At the r2SCAN, from the Fermi surface level, ZrVSi [P4/nmm] shows a mean free-carrier plasma frequency ω$_{pl}$ of 3.66 eV. According to r2SCAN, from the Fermi surface, Au2 Sr3 [R$\bar{3}$] has a mean free-carrier plasma frequency ω$_{pl}$ of 2.28 eV. According to r2SCAN, from the Fermi surface, B1 Sb1 Sc3 [Pm$\bar{3}$m] has a mean free-carrier plasma frequency ω$_{pl}$ of 3.01 eV. At the r2SCAN, from the Fermi surface level, YRh2Si [P63/mmc] shows a mean free-carrier plasma frequency ω$_{pl}$ of 3.11 eV. At the r2SCAN, from the Fermi surface level, Hf2 N1 Ti1 [P6$_3$/mmc] shows a mean free-carrier plasma frequency ω$_{pl}$ of 3.40 eV. At the r2SCAN+rVV10, from the Fermi surface level, NdW6S8 [R-3] shows a mean free-carrier plasma frequency ω$_{pl}$ of 1.61 eV. At the r2SCAN, from the Fermi surface level, Hf1 Rh2 Sc1 [Fm$\bar{3}$m] shows a mean free-carrier plasma frequency ω$_{pl}$ of 5.86 eV. According to r2SCAN, from the Fermi surface, Be4 Mg1 Pt5 [P4/mmm] has a mean free-carrier plasma frequency ω$_{pl}$ of 6.36 eV. At the r2SCAN, from the Fermi surface level, In1 Pt2 Y1 [P6$_3$/mmc] shows a mean free-carrier plasma frequency ω$_{pl}$ of 4.81 eV. According to r2SCAN+rVV10, from the Fermi surface, PtSbTe [P213] has a mean free-carrier plasma frequency ω$_{pl}$ of 4.03 eV. At the r2SCAN, from the Fermi surface level, MAX-phase V$_2$GaC shows a mean free-carrier plasma frequency ω$_{pl}$ of 4.01 eV. According to r2SCAN, from the Fermi surface, Ti3Tl [I4/mmm] has a mean free-carrier plasma frequency ω$_{pl}$ of 2.33 eV. According to r2SCAN+rVV10, from the Fermi surface, Co1 Ge2 Zr1 [P4/nmm] has a mean free-carrier plasma frequency ω$_{pl}$ of 3.97 eV. According to r2SCAN, from the Fermi surface, B2 HfRu has a mean free-carrier plasma frequency ω$_{pl}$ of 4.26 eV. At the r2SCAN, from the Fermi surface level, In1 S1 Sc2 [P6$_3$/mmc] shows a mean free-carrier plasma frequency ω$_{pl}$ of 3.33 eV. At the r2SCAN, from the Fermi surface level, C14 VBe2 [P63/mmc] shows a mean free-carrier plasma frequency ω$_{pl}$ of 2.87 eV. At the r2SCAN+rVV10, from the Fermi surface level, As3 Y4 [R$\bar{3}$m] shows a mean free-carrier plasma frequency ω$_{pl}$ of 2.24 eV. According to r2SCAN, from the Fermi surface, Mn3FeCo4 [P4/mmm] has a mean free-carrier plasma frequency ω$_{pl}$ of 4.02 eV. At the r2SCAN, from the Fermi surface level, Ge1 Rh3 Ta2 [P6$_3$/mmc] shows a mean free-carrier plasma frequency ω$_{pl}$ of 3.41 eV. According to r2SCAN, from the Fermi surface, L10 PdZn has a mean free-carrier plasma frequency ω$_{pl}$ of 7.45 eV. According to r2SCAN, from the Fermi surface, Pd4Si [I4/m] has a mean free-carrier plasma frequency ω$_{pl}$ of 5.60 eV. At the r2SCAN, from the Fermi surface level, S2 Sn1 Ta1 [P6$_3$/mmc] shows a mean free-carrier plasma frequency ω$_{pl}$ of 4.34 eV. According to r2SCAN+rVV10, from the Fermi surface, Na1 Pb4 S5 [I4/m] has a mean free-carrier plasma frequency ω$_{pl}$ of 2.77 eV. According to r2SCAN, from the Fermi surface, Ga2 Sb2 Sc5 [Cmce] has a mean free-carrier plasma frequency ω$_{pl}$ of 1.21 eV.